First-principles data

RPBE ΔSCF on r²SCAN+rVV10 geometries gives a surface Ni atom (bonded to 4 Si, and to Ga of the adsorbate; 0.1 Å above the adsorbate-free surface's top heavy atom) beside reacted GaEt3 (split into C2H5Ga (on Ni) and 2 × C2H5 (on Si)) on bare NiSi(010), in the setting Pnma, whose b is the shortest axis (coverage 0.89 per nm²) (remark: its lab check passed, but had no case like this; the thin slab distorts; the surface is metastable, as it has a lower form; other products may be lower) a Ni 2p3/2 core-level shift with respect to the substrate line of -0.41 eV.